Formula  Space group  System  Method  Remark  Result
(11-20)-oriented hexagonal YAlCO surface  P6_3mc  6.9 Å film  N12-SX  -  EA 1.40 eV
orthorhombic Na4TlI5  Immm  -  HSEsol  -  calculated direct band gap 3.752 eV
tetragonal ScCuOS  P4/nmm  -  GGA-PBEsol  -  C13 69.77 GPa; C33 148.7 GPa; C44 14.56 GPa; Poisson's ratio (Voigt–Reuss–Hill average) 0.357; vL (polycrystal) 5.655 km/s; shear sound speed (polycrystalline) 2.663 km/s
orthorhombic BaCoGa4  Pmma  -  r²SCAN  -  N(E) within ~0.4 eV of EF 0.451 states/eV per atom
Co2NiCu  I-4m2  neutral Co vacancy (site 2 of 2), 32-atom cell  r²SCAN  -  N(E) within ~0.4 eV of EF 0.806 states/eV per atom; spin polarisation near the Fermi level -66.69 %; total magnetic moment per cell 33.79 μ_B; maximum local spin moment 2.092 μ_B
CoNi5  P-6m2  (11-20) surface, 6.1 Å film  r²SCAN  -  net magnetization 0.96 Bohr magnetons per atom
orthorhombic ScIn2N3  Immm  -  M08-HX  -  calculated VBM–CBM gap 4.78 eV
tetragonal Fe4IrCoSi2  P-4m2  neutral Co-on-Ir antisite (Co_Ir), 32-atom cell  r²SCAN  doubtful: the result may have an error that comes from the set-up or the analysis  average nearest-neighbor outward relaxation at the defect site -0.040 Å
triclinic Sc3Te2Se2  P-1  Y replacing Sc (Y_Sc) (next to 3 Se and 3 Te), 1 in 12  HISS  -  N(E) within ~0.4 eV of EF 0.267 states/eV per atom
Ge2C  I41/amd  (110) surface, 11.0 Å film  HSE06  -  N(E) within ~0.2 eV of EF 0.163 states/eV per atom
MgGeP2  I-42d  As substituting for Mg, 1 in 8  PET-OMAD-S (machine-learned potential)  -  ΔE_sub 2.39 eV
hexagonal Ta6FeAlGa  P-6  -  MS-B86bl  -  formation energy from the elements -0.17 eV per atom
(001)-oriented orthorhombic UTcC2 surface  Pnma  5.5 Å film  r2SCAN+D3(BJ)  -  N(E) within ~0.2 eV of EF 1.128 states/eV per atom
monoclinic Ag2SiS3  Cc  Pt replacing Ag (Pt_Ag) (site 1 of 2), 1 in 12  r²SCAN  -  total magnetic moment per cell 1 μ_B; maximum local spin moment 0.421 μ_B
trigonal Zn6Se5Te  P3m1  Cl replacing Se (Cl_Se) (site 1 of 5), 20% Cl  GGA-PBEsol  doubtful  total magnetic moment per cell 0.277 μ_B; maximum local spin moment 0.086 μ_B
(100)-oriented tetragonal AuTlS2 surface  P4/mbm  3.7 Å film  HSE06  -  calculated VBM–CBM gap 1.17 eV
tetragonal BaYCo4P4  P4/mmm  -  SOGGA11  doubtful: the cells may be in different spin or electronic states, so their differences needn't come from the stated change  N(E) within ~0.4 eV of EF 0.800 states/eV per atom
Ba2HfFeO6  Fm-3m  -  r²SCAN  -  N(E) within ~0.4 eV of EF 0.158 states/eV per atom; spin polarisation near the Fermi level 98.18 %; maximum local spin moment 3.481 μ_B
(110)-oriented tetragonal InSn2Se4 surface  I-42d  7.0 Å film  GGA-PBEsol  -  vacuum work function 5.04 eV
SiO2  P6322  Re substituting for Si, 1 in 12  GGA-PBEsol  -  total magnetic moment per cell 1 μ_B; maximum local spin moment 0.474 μ_B
Bi2InSbTe6  -  (010) film, about 10 Å thick (on the ordered crystal's own axes), with Ga for the outermost Sb  HSE06  -  calculated VBM–CBM gap 0.00 eV
Rb2LiRhBr6  P-3m1  (11-20) surface, 7.3 Å film  GGA-PBEsol  -  EA 4.04 eV
(100)-oriented tetragonal Zr2AgAl2 surface  P4/mbm  6.6 Å film  r²SCAN  -  γ_surf 1.90 J/m2
monoclinic Pb4Zn3SnSe4Te4  C2/m  -  r²SCAN  -  N(E) within ~0.4 eV of EF 0.115 states/eV per atom